Computed values

- isolated Hf adatom at the B-type step (triangular microfacet) on Pd(111): transition-state theory on r2SCAN+rVV10 with PBEsol's prefactor (remark: this method missed its lab check on barriers; the adatom is metastable, as it's lower once it enters or rearranges the surface; the slab's magnetism may be an artefact; the prefactor is assumed, and may be tenfold off) rate per path of descending the step by exchange (25 °C) 3.8e+10 s⁻¹, rate per path of descending the step by exchange (100 °C) 8.6e+10 s⁻¹
- isolated Ru adatom at the A step of stepped Re(0001) (square microfacet): transition-state theory on r2SCAN+rVV10 (remark: this method missed its lab check on barriers; the prefactor is assumed, and may be tenfold off) rate per path of descending the step by exchange (25 °C) 0.12 s⁻¹, rate per path of descending the step by exchange (100 °C) 65 s⁻¹, rate per path of descending the step by exchange (250 °C) 82000 s⁻¹, rate per path of descending the step by exchange (400 °C) 4.3e+06 s⁻¹
- a single Al adatom at an A step (with a square microfacet), with In in every second site of its edge, of Al(111): transition-state theory on RPBE with r2SCAN+rVV10's prefactor (remark: the same calculation in r2SCAN+rVV10 missed its lab check on barriers; the adatom is metastable, as it's lower once it enters or rearranges the surface; the added element's arrangement is assumed; the prefactor is assumed, and may be tenfold off; only a scale, as the barrier is under 3 kT) rate per path of descending the step by exchange (25 °C) 3.5e+11 s⁻¹, rate per path of descending the step by exchange (100 °C) 5.5e+11 s⁻¹, rate per path of descending the step by exchange (250 °C) 9.3e+11 s⁻¹, rate per path of descending the step by exchange (400 °C) 1.3e+12 s⁻¹
- isolated Al adatom at the B-type step (triangular microfacet) on Ag(111): transition-state theory on PBEsol with r2SCAN+rVV10's prefactor (remark: the same calculation in r2SCAN+rVV10 missed its lab check on barriers; the adatom is metastable, as it's lower once it enters or rearranges the surface; the prefactor is assumed, and may be tenfold off; only a scale, as the barrier is under 3 kT) rate per path of descending the step by exchange (25 °C) 1.9e+12 s⁻¹, rate per path of descending the step by exchange (100 °C) 2e+12 s⁻¹, rate per path of descending the step by exchange (250 °C) 2.2e+12 s⁻¹, rate per path of descending the step by exchange (400 °C) 2.3e+12 s⁻¹
- a single Ag adatom at a close-packed step of V(110): transition-state theory on RPBE with PBEsol's prefactor (remark: the same calculation in r2SCAN+rVV10 missed its lab check on barriers; the prefactor is assumed, and may be tenfold off) rate per path of descending the step by exchange (25 °C) 930 s⁻¹, rate per path of descending the step by exchange (100 °C) 63000 s⁻¹, rate per path of descending the step by exchange (250 °C) 7.7e+06 s⁻¹, rate per path of descending the step by exchange (400 °C) 1.1e+08 s⁻¹
- a single Pd adatom at an A step (with a square microfacet) of Pt(111): transition-state theory on RPBE with PBEsol's prefactor (remark: the same calculation in r2SCAN+rVV10 missed its lab check on barriers; the prefactor is assumed, and may be tenfold off) rate per path of descending the step by exchange (25 °C) 580 s⁻¹, rate per path of descending the step by exchange (100 °C) 48000 s⁻¹, rate per path of descending the step by exchange (250 °C) 7.5e+06 s⁻¹, rate per path of descending the step by exchange (400 °C) 1.2e+08 s⁻¹
- isolated Cr adatom at the B-type step (triangular microfacet) on Hf(0001): transition-state theory on r2SCAN+rVV10 with PBEsol's prefactor (remark: this method missed its lab check on barriers; the slab's magnetism may be an artefact; the prefactor is assumed, and may be tenfold off) rate per path of descending the step by exchange (25 °C) 1.7 s⁻¹, rate per path of descending the step by exchange (100 °C) 440 s⁻¹, rate per path of descending the step by exchange (250 °C) 250000 s⁻¹, rate per path of descending the step by exchange (400 °C) 8.5e+06 s⁻¹
- one adsorbed Au atom at a close-packed step edge of Au(100): transition-state theory on r2SCAN+rVV10 (remark: this method missed its lab check on barriers; the prefactor is assumed, and may be tenfold off) rate per path of descending the step by exchange (25 °C) 2000 s⁻¹, rate per path of descending the step by exchange (100 °C) 130000 s⁻¹, rate per path of descending the step by exchange (250 °C) 1.5e+07 s⁻¹, rate per path of descending the step by exchange (400 °C) 2.2e+08 s⁻¹
- isolated Ti adatom at the A step of stepped Ir(111) (square microfacet): transition-state theory on PBEsol with r2SCAN+rVV10's prefactor (remark: the same calculation in r2SCAN+rVV10 missed its lab check on barriers; the prefactor is assumed, and may be tenfold off) rate per path of descending the step by exchange (25 °C) 0.0014 s⁻¹, rate per path of descending the step by exchange (100 °C) 1.8 s⁻¹, rate per path of descending the step by exchange (250 °C) 6000 s⁻¹, rate per path of descending the step by exchange (400 °C) 550000 s⁻¹
- isolated Ti adatom at the A step of stepped Mg(0001) (square microfacet): transition-state theory on r2SCAN+rVV10 (remark: this method missed its lab check on barriers; the search for paths was incomplete; the adatom is metastable, as it's lower once it enters or rearranges the surface; a saddle lies slightly off the traced path; the prefactor is assumed, and may be tenfold off; only a scale, as the barrier is under 3 kT) rate per path of descending the step by exchange (25 °C) 9.8e+11 s⁻¹, rate per path of descending the step by exchange (100 °C) 1.1e+12 s⁻¹, rate per path of descending the step by exchange (250 °C) 1.3e+12 s⁻¹, rate per path of descending the step by exchange (400 °C) 1.4e+12 s⁻¹
- a single Bi adatom at an A step (with a square microfacet) of Cu(111): transition-state theory on RPBE with r2SCAN+rVV10's prefactor (remark: the same calculation in r2SCAN+rVV10 missed its lab check on barriers; the prefactor is assumed, and may be tenfold off; only a scale, as the barrier is under 3 kT) rate per path of descending the step by exchange (400 °C) 5.5e+10 s⁻¹
- isolated Rh adatom at the A step of stepped Os(0001) (square microfacet): transition-state theory on r2SCAN+rVV10 (remark: this method missed its lab check on barriers; the prefactor is assumed, and may be tenfold off) rate per path of descending the step by exchange (25 °C) 3.7e-09 s⁻¹, rate per path of descending the step by exchange (100 °C) 6.2e-05 s⁻¹, rate per path of descending the step by exchange (250 °C) 4.0 s⁻¹, rate per path of descending the step by exchange (400 °C) 1900 s⁻¹